Computed values

* Mo2VHfN2 (Amm2): DFT-r2SCAN DOS near E_F (about ±0.2 eV) 0.648 states/eV per atom